DFT results

DFT (r2SCAN) gives TaZrWMo (F-43m) a calculated E_gap of 0.0 eV.

PBEsol+DMFT predicts that CrRh4 (I4/m) (+0.5% uniaxial strain along [100]) has a maximum dynamically screened moment of a d shell in the paramagnetic state of 1.874 μB, a largest instantaneous d-shell magnetic moment of 2.776 μB and a QP mass enhancement of 2.148.

r²SCANh predicts that Cd2MgS3 (P63mc) has a calculated min. direct gap of 2.738 eV.

r²SCAN+rVV10 gives Li2InGaSe2Te2 (C2) an electron band mass of 0.26 m_e.

DFT-PBEsol predicts that MgZn4S3Te2 (Imm2) has an electron band mass of 0.15 m_e.

hybrid DFT (HSE06) gives 3R-CuAlO2 (+1.6% uniaxial strain along [11-20], other dimensions held) a calculated min. direct gap of 4.016 eV.

DFT (r2SCAN) gives TiPdCuIn (F-43m) a density of states within about 0.2 eV of the Fermi energy of 0.487 states/eV per atom, a ⟨v_F⟩ of 3.563 10⁵ m/s, an intraband plasma frequency ω_p (isotropic average) of 3.306 eV and a direction-averaged ρλ of 17.40 10⁻¹⁶ Ω m².

HSE03 predicts that HfZrTi2Si2 (Cm) has a calculated E_gap of 0.0 eV.

hybrid DFT (HSE06) gives MgYSn2 (P4/mmm) (remark: without LO-TO splitting) a highest optical phonon frequency at Γ of 208 cm^-1.

DFT (LDA) gives RhSn2 (I4/mcm) a density of states within about 0.2 eV of the Fermi energy of 0.394 states/eV per atom.

DFT-PBEsol gives YNiAg (Cmcm) (on the lattice of YPtAg) an electron-phonon coupling constant λ of 0.284 and an electron MFP at 300 K of 7.931 nm.

PET-MAD-S 1.6 (machine-learned potential) predicts that Ba2SrY (Pmmm) has a lowest optical phonon frequency at Γ (imaginary shown as negative) of 16.00 cm^-1.

MS-B86bl gives NiAs-type SnCu (+2% biaxial strain in the (0001) plane) a density of states within about 0.2 eV of the Fermi energy of 0.327 states/eV per atom, a ⟨v_F⟩ of 11.86 10⁵ m/s and a mean in-plane stress (negative in compression) of 3.481 GPa.

r²SCAN+D3(BJ) gives RbAgF5 (C2/m) a density of states within about 0.2 eV of the Fermi energy of 0.073 states/eV per atom.

DFT (r2SCAN) gives LaPd4Zn (Cmmm) (remark: without LO-TO splitting) a highest optical phonon frequency at Γ of 249 cm^-1.

DFT-PBEsol gives Cu2HgSnTe4 (I-42m) an E_form of -0.1 eV atom⁻¹.

DFT (r2SCAN) gives Zn2SnTe2Se2 (P2) (at 2 GPa) (remark: without LO-TO splitting) a highest optical phonon frequency at Γ of 223 cm^-1.

DFT-PBEsol gives BeMg3Te4 (P-43m) a highest zone-center phonon frequency of the computed cell of 409.7 cm^-1.

BLYP predicts that Al3NP2 (P63mc) (at 5 GPa) has a V/N of 17 Å³ per atom.

r²SCAN+D3(BJ)-ATM gives InGa2AlP4 (Amm2) a V/N of 21 Å³ per atom.

GAM predicts that NbVB8 (C2/m) has a density of states within about 0.4 eV of the Fermi energy of 0.268 states/eV per atom and a highest zone-center phonon frequency of the computed cell of 974.7 cm^-1.

PBEsol+DMFT gives ScZrCo2 (Cmmm) a calculated E_gap of 0.0 eV.

HSE06+D3(BJ) predicts that orthorhombic Sb2S3 (+4.5% biaxial strain in the (001) plane, other dimensions held) has a calculated min. direct gap of 1.800 eV. As measured, unstrained Sb2S3 (Pnma) has a smallest direct gap of 1.72 eV (single crystal, optical absorption).

rev-vdW-DF2 predicts that GeSiC2 (P-6m2) (+1% uniaxial strain along [11-20]) (remark: without LO-TO splitting) has a highest optical phonon frequency at Γ of 904 cm^-1.

hybrid DFT (HSE06) predicts that HfPb (Cmcm) has a calculated E_gap of 0.0 eV.

DD-PBE0 predicts that Se4O9 (R-3) (-3% biaxial strain in the (0001) plane, other dimensions held) has a calculated E_gap of 3.3 eV.

PET-OMat-S (machine-learned potential) gives Hf2ZrTiN4 (P4mm) a bulk modulus B_0 of 248 GPa.

BEEF-vdW predicts that BaAu3Si (R3m) has a V/N of 24 Å³ per atom.

rVV10 gives BiBr3 (C2/m) (+1% biaxial strain in the (001) plane) a calculated min. direct gap of 2.424 eV.

hybrid DFT (HSE06) predicts that K2GeF2Cl4 (I4/mmm) (remark: doubtful: it includes the strain energy of another functional's geometry) has an E_form of -1.9 eV atom⁻¹.

HISS gives NbWTi2Si4 (Pmm2) a density of states within about 0.2 eV of the Fermi energy of 0.365 states/eV per atom.

DFT (r2SCAN) gives Ir2InGa (P4/mmm) a density of states within about 0.2 eV of the Fermi energy of 0.308 states/eV per atom, a ⟨v_F⟩ of 7.824 10⁵ m/s, an intraband plasma frequency ω_p (isotropic average) of 6.239 eV, a Drude plasma frequency for light polarized in the basal plane of 5.851 eV, an ω_p ∥ c of 6.949 eV and a direction-averaged ρλ of 11.81 10⁻¹⁶ Ω m².